1. ScInGaNiO₆ in R3: r²SCAN+rVV10 total magnetic moment per atom 0.10 μ_B/atom
2. HfFe₄Al₈ in I4/mmm: LDA total magnetic moment per atom 0.32 μ_B/atom
3. Y2CoNi4Si3 in P-4m2, +2% uniaxial strain along [100]: AM05 total magnetic moment per atom 0.20 μ_B/atom
4. BaLaFeSnO6 in Pc, spins alternating (001) planes: AM05+U total magnetic moment per atom 0.00 μ_B/atom
5. RePd₅Ge in P4/mmm, lattice fixed to that of RePd₅Si: PBEsol total magnetic moment per atom 0.15 μ_B/atom
6. MnRhAs in P6̄2m, ↑↑ spin arrangement: rMS-RPBEl total magnetic moment per atom 1.15 μ_B/atom
7. MnGa₂SbO₈ in Cmmm, at 15 gigapascals: r2SCAN total magnetic moment per atom 0.17 μ_B/atom
8. W3VSe8 in P-6m2, +1.6% biaxial strain in the (10-10) plane, other dimensions held: rev-vdW-DF2 total magnetic moment per atom 0.07 μ_B/atom